Calculated properties

Q: What does an independent-particle absorption spectrum (r²SCAN+rVV10, shifted to HSE06's gap) give for Cu2HgSiTeS3 [Cm]?
A: The computed optical absorption edge minus bandgap is 0.09 eV, the 589 nm birefringence is 0.231 and the RI at 589 nm is 3.18.

Q: What does an independent-particle absorption spectrum (r²SCAN, shifted to HSE06's gap) give for Cu1 In3 Sb2 Te2 [No. 115]?
A: The computed optical absorption edge minus bandgap is 0.04 eV, the 589 nm birefringence is 0.296 and the RI at 589 nm is 3.65.